First-principles data

1. Sc4Al2CN (P-3m1): PET-MAD-S 1.6 (machine-learned potential) G_Hill 61.05 GPa, VRH Young's modulus 148.9 GPa, single-crystal elastic constant C11 170.4 GPa, single-crystal elastic constant C12 54.24 GPa, single-crystal elastic constant C13 35.78 GPa, single-crystal elastic constant C33 205.7 GPa
2. Fe3CoPd2 (P4/mmm): MACE-MPA-0 (machine-learned potential) G_Hill 64.98 GPa, VRH Young's modulus 172.1 GPa, single-crystal elastic constant C11 255.7 GPa, single-crystal elastic constant C12 76.73 GPa, single-crystal elastic constant C13 150.7 GPa, single-crystal elastic constant C33 208.8 GPa
3. Y3CuZn3Si2 (P-62m): PET-OMat-S (machine-learned potential) G_Hill 56.59 GPa, VRH Young's modulus 137.7 GPa, single-crystal elastic constant C11 135.2 GPa, single-crystal elastic constant C12 36.25 GPa, single-crystal elastic constant C13 60.10 GPa, single-crystal elastic constant C33 154.7 GPa
4. In6ZnGeN8 (P-42m): PET-OMAD-S (machine-learned potential) G_Hill 56.79 GPa, VRH Young's modulus 149.8 GPa, single-crystal elastic constant C11 183.6 GPa, single-crystal elastic constant C12 114.8 GPa, single-crystal elastic constant C13 115.1 GPa, single-crystal elastic constant C33 179.9 GPa
5. W4Al3 (I4/mmm): PET-OMat-S (machine-learned potential) G_Hill 90.58 GPa, VRH Young's modulus 235.3 GPa, single-crystal elastic constant C11 271.1 GPa, single-crystal elastic constant C12 175.2 GPa, single-crystal elastic constant C13 146.4 GPa, single-crystal elastic constant C33 276.2 GPa
6. Tl2MgSiS4 (I-42m): PET-OMAD-S (machine-learned potential) G_Hill 11.71 GPa, VRH Young's modulus 31.52 GPa, single-crystal elastic constant C11 52.81 GPa, single-crystal elastic constant C12 15.90 GPa, single-crystal elastic constant C13 21.50 GPa, single-crystal elastic constant C33 96.47 GPa
7. Al2PAs (P21/m): PET-OMAD-S (machine-learned potential) G_Hill 33.29 GPa, VRH Young's modulus 85.64 GPa, Poisson's ratio ν_H in the Hill approximation 0.286, empirically estimated Vickers hardness 5.027 GPa, polycrystalline longitudinal sound velocity 6.120 km/s, transverse sound velocity v_t of the polycrystalline aggregate 3.350 km/s
8. Ca4Pd4ZnHg (C2/m): PET-OMat-S (machine-learned potential) G_Hill 23.75 GPa, VRH Young's modulus 62.99 GPa, Poisson's ratio ν_H in the Hill approximation 0.326, polycrystalline longitudinal sound velocity 3.829 km/s, transverse sound velocity v_t of the polycrystalline aggregate 1.947 km/s, Debye temperature Θ_D from the average sound velocity 229.8 K
9. BaPdZn2 (R3m): PET-OMAD-S (machine-learned potential) G_Hill 18.02 GPa, VRH Young's modulus 48.03 GPa, single-crystal elastic constant C11 98.08 GPa, single-crystal elastic constant C12 52.69 GPa, single-crystal elastic constant C13 18.89 GPa, single-crystal elastic constant C33 70.70 GPa
10. La2CuAgGe2 (P-6m2): MACE-MPA-0 (machine-learned potential) G_Hill 33.34 GPa, VRH Young's modulus 85.09 GPa, single-crystal elastic constant C11 136.3 GPa, single-crystal elastic constant C12 46.79 GPa, single-crystal elastic constant C13 46.42 GPa, single-crystal elastic constant C33 62.63 GPa
11. MgBiS2Br (C2/m): PET-MAD-S 1.6 (machine-learned potential) G_Hill 24.38 GPa, VRH Young's modulus 59.98 GPa, Poisson's ratio ν_H in the Hill approximation 0.230, polycrystalline longitudinal sound velocity 3.658 km/s, transverse sound velocity v_t of the polycrystalline aggregate 2.166 km/s, Debye temperature Θ_D from the average sound velocity 247.2 K
12. RbTl2InBr4 (P2/m): DFT (PBEsol) G_Hill 6.98 GPa, VRH Young's modulus 18.68 GPa, Poisson's ratio ν_H in the Hill approximation 0.337, polycrystalline longitudinal sound velocity 2.309 km/s, transverse sound velocity v_t of the polycrystalline aggregate 1.144 km/s